| compound | symmetry | system | method | remark | result |
|---|---|---|---|---|---|
| Y2Ni2Sn | P4/mbm | (100) surface, 3.6 Å film | DFT (PBEsol) | - | electron work function 2.91 eV |
| CoCu3Ni | R3m | (11-20) facet, 3.7 Å thick film | SOGGA | - | electron work function 4.48 eV |
| Ag3ScZn8 | P3m1 | - | r²SCAN-L | doubtful: it includes the strain energy of another functional's geometry | energy of mixing ΔE_mix (reference states: ScZn2 and AgZn2, both in space group P63/mmc) -14.61 meV/atom |
| IrLaMgSi2 | I-4m2 | - | MACE-MPA-0 (machine-learned potential) | - | volume 18.8 Å³/atom |
| Ir4MgSc5 | P4/mmm | - | hybrid DFT (HSE06) | - | DOS within ~0.2 eV of EF 0.256 states/eV per atom |
| BiInMn2O6 | R3 | - | DFT (r2SCAN) | - | maximum atom-resolved spin moment 4.012 μB |
| Mg3In2Ga | - | (010) film, about 14 Å thick ({110} on the underlying tetragonal axes), with Pb for the outermost Ga | hybrid DFT (HSE06) | - | calculated band gap 0.00 eV |
| Ba2Cd2Sb3 | C2/m | Zn dopant on a Cd site (ZnCd) (site 1 of 2), sublattice concentration 1/8 | hybrid DFT (HSE06) | doubtful: it includes the strain energy of another functional's geometry | energy of substitution 0.20 eV |
| GaIn2Zr | I4/mmm | - | hybrid DFT (HSE06) | - | DOS within ~0.4 eV of EF 0.252 states/eV per atom |
| C11b Cr2Al | I4/mmm | Ir substituting for Cr, 1 in 18 | DFT (r2SCAN) | - | DOS within ~0.4 eV of EF 0.651 states/eV per atom |
| K2Ag2GeS4 | Fddd | (001) surface, 10.4 Å film | PET-MAD-S 1.6 (machine-learned potential) | - | surface energy γ 0.24 J/m2 |
| GaIn3Se4 | Cm | free-standing 2D crystal, 1-layer | HSE06+D3(BJ) | - | calculated band gap 2.38 eV |
| MoTaV | P4/nmm | (100) facet, 7.8 Å thick film | hybrid DFT (HSE06) | - | electron work function 3.80 eV |
| AgGe2La2Pd | P-6m2 | neutral La vacancy (VLa), 24 atoms/cell | DFT (r2SCAN) | - | DOS within ~0.4 eV of EF 0.738 states/eV per atom |
| Al4ScY5 | P4/mmm | (110) facet, 5.0 Å thick film | r²SCAN+SOC | doubtful | DOS within ~0.2 eV of EF 0.969 states/eV per atom |
| K2AgNiBr6 | R-3 | (10-10) surface, 4.2 Å film | hybrid DFT (HSE06) | - | electron affinity χ 6.71 eV |